With rev-vdW-DF2, we obtain for a sheet of TiCrCl6 (C2) (2 layers) a magnetic moment per atom of 0.50 μ_B/atom.
Calculations on the (110) surface plane of VTi₃ZrN₅ (I4mm) (4.3 Å thick film) with r2SCAN yield a magnetic moment per atom of 0.19 μ_B/atom.
With PBE, we obtain for the (001) surface plane of MnBa₂O₃ (C2/c) (12.7 Å thick film) (remark: not the ground state) a magnetic moment per atom of 0.83 μ_B/atom.
Calculations on the (111) surface plane of L12 FeNi₃ (10.2 Å thick film) with revPBE yield a magnetic moment per atom of 1.24 μ_B/atom.
Calculations on the (110) surface plane of fcc Co (5.0 Å thick film) with LDA yield a magnetic moment per atom of 1.67 μ_B/atom.
With PBEsol, we obtain for the (001) surface plane of Au₂Ti (I4/mmm) (16.9 Å thick film) a magnetic moment per atom of 0.14 μ_B/atom.
Calculations on CoFeSi₂ (P2₁) with r2SCAN yield a magnetic moment per atom of 0.27 μ_B/atom.
Calculations on a 2D sheet of CrTiBr₃Cl₃ with PBE yield a magnetic moment per atom of 0.50 μ_B/atom.
Calculations on the (112̄0) surface plane of ZnMnO₂ (P6̄m2) (5.3 Å thick film) with WC (remark: not the ground state) yield a magnetic moment per atom of 1.22 μ_B/atom.
Calculations on NiCoHfSi₂ (I4̄m2) with WC yield a magnetic moment per atom of 0.06 μ_B/atom.
With PBEsol, we obtain for the (101̄0) surface plane of NbMnAs₂ (P3̄m1) (9.3 Å thick film) a magnetic moment per atom of 0.88 μ_B/atom.
Calculations on FeCrTe₂ (Imm2) with AM05 yield a magnetic moment per atom of 1.57 μ_B/atom.
With LDA, we obtain for the (100) surface plane of MnCaO₃ (Pnma) (10.7 Å thick film) (remark: not the ground state) a magnetic moment per atom of 0.60 μ_B/atom.
Calculations on the (001) surface plane of wolframite-type MoMnO₄ (P2/c) (9.9 Å thick film) with PBE (remark: not the ground state) yield a magnetic moment per atom of 0.83 μ_B/atom.
With PBEsol, we obtain for the (010) surface plane of NiPtCo₂Fe₂ (Amm2) (7.3 Å thick film) a magnetic moment per atom of 1.67 μ_B/atom.
Calculations on a 2D sheet of ordered HfVS₁.₅Se₂.₅ with LDA yield a magnetic moment per atom of 0.10 μ_B/atom.